Computed values

Fe₂SSe (P2₁/m, #11), two-dimensional (2D) nanosheet, 2-layer by r²SCAN+rVV10 (remark: doubtful) → density of states N(E) averaged over approximately EF ± 0.2 eV 0.578 states/eV per atom
TiWNi2 (P4/mmm), (110) surface, 7.5 Å film by DFT (PBE) → density of states N(E) averaged over approximately EF ± 0.2 eV 1.173 states/eV per atom, highest spin moment of any atom 0.001 Bohr magnetons
PdTiSi₂ (P2₁/m, #11) by WC → density of states N(E) averaged over approximately EF ± 0.2 eV 0.339 states/eV per atom
orthorhombic nickel germanide (010) surface, film thickness 8.6 Å by DFT (LDA) → density of states N(E) averaged over approximately EF ± 0.2 eV 0.512 states/eV per atom
ZnAu (P6₃/mmc, #194) by DFT (PBEsol) → density of states N(E) averaged over approximately EF ± 0.2 eV 0.259 states/eV per atom, average electron speed at the Fermi level 10.57 10⁵ m/s
germanium antimonide (GeSb) (Fm3̄m, #225), (001) surface plane, film thickness 14.3 Å by MS2 → density of states N(E) averaged over approximately EF ± 0.2 eV 0.443 states/eV per atom
WNbGe₂Si₂ (010) surface (Cm, #8), film thickness 6.6 Å by rev-vdW-DF2 → density of states N(E) averaged over approximately EF ± 0.2 eV 0.546 states/eV per atom
Mo₄W (110) surface (I4/m, #87), film thickness 4.9 Å by RPBE → density of states N(E) averaged over approximately EF ± 0.2 eV 0.997 states/eV per atom
tungsten (W) by DFT (LDA) → density of states N(E) averaged over approximately EF ± 0.2 eV 0.466 states/eV per atom, average electron speed at the Fermi level 8.247 10⁵ m/s
MoTa₆ (001) surface (C2/m, #12), film thickness 21.7 Å by DFT (PBE) → density of states N(E) averaged over approximately EF ± 0.2 eV 1.071 states/eV per atom
SnPbGeTe₄ (R3m, #160), two-dimensional (2D) nanosheet, 2-layer by DFT (LDA) → density of states N(E) averaged over approximately EF ± 0.2 eV 0.586 states/eV per atom
tantalum nitride (TaN), (112̄0)-cut slab, ca. 10 Å thick, outermost tantalum exchanged for molybdenum by DFT (PBE) → density of states N(E) averaged over approximately EF ± 0.2 eV 0.463 states/eV per atom
Sn₂Ni₃Cu₂ (001) surface (C2/m, #12), film thickness 4.8 Å by DFT (LDA) → density of states N(E) averaged over approximately EF ± 0.2 eV 0.779 states/eV per atom
CdI2-type cobalt dioxide, two-dimensional (2D) nanosheet, 3-layer by r²SCAN+D3(BJ) → density of states N(E) averaged over approximately EF ± 0.2 eV 0.656 states/eV per atom, spin polarization P close to the Fermi level -97.32 %, highest spin moment of any atom 0.717 Bohr magnetons
TiCo, (110)-cut slab, slab thickness of about 8 Å by DFT (r2SCAN) → density of states N(E) averaged over approximately EF ± 0.2 eV 0.779 states/eV per atom
Mg₃Ag (0001) surface (P6₃/mmc, #194), film thickness 4.9 Å by LDA (VWN) → density of states N(E) averaged over approximately EF ± 0.2 eV 0.551 states/eV per atom